Calculated properties

crystal  space group  case  method  result
YWC2  Pnma  (103) surface  DFT-r2SCAN  surface formation energy 2.0 J/m2
Ta2V3O12  Pbcn  -  DFT-r2SCAN  bulk modulus B_0 73 GPa
CoTa2F12·2H2O  P-1  -  r2SCAN+rVV10  computed minimum vertical gap between the valence and conduction bands 2.03 eV
LiCd2Zn2AlS6  P1  sulfur-site phosphorus  the study of a defect (r2SCAN+rVV10, along one configuration coordinate)  width of the acceptor-related luminescence band at room temperature 0.35 eV; Huang-Rhys factor of the defect 11.8
Li3TlGa2O6 (0001)  P-31m  -  r2SCAN+rVV10  semilocal IP 6.93 eV; EA (semi-local DFT) 4.99 eV
PdPtSe2  Pmna  -  DFT-r2SCAN  net magnetic moment μ 0.0 μB/atom
Cs2AgCl3  Pnma  -  r2SCAN+rVV10  density ρ 3.95 g/cm3; decomposition energy (negative if stable) 6 meV/atom; atomisation energy per atom 3.23 eV per atom
NiPt17S36  P2/m  -  r2SCAN+rVV10  mean atomic volume 19 A^3/atom